Computed values

Crystal & Symmetry & Method & Remark & Formation energy per atom [eV per atom] & measured \\
\hline
ordered In₀.₂₅Al₀.₂₅Ga₀.₅Sb & Cm & GGA-PBE & - & -0.13 & - \\
Fe2TiO4 & Fd-3m & GGA-PBE & doubtful: it includes the strain energy of another functional's geometry & -1.84 & formation enthalpy = -1488.5 kJ/mol, or -2.2039 eV/atom (ulvospinel, 298 K) \\
CuAl2-type Ta2Ni & I4/mcm & MS2 & doubtful: it includes the strain energy of another functional's geometry & -0.21 & - \\
Ge₂InScTe₅ & P3m1 & GGA-PBE & doubtful: it includes the strain energy of another functional's geometry & -0.42 & - \\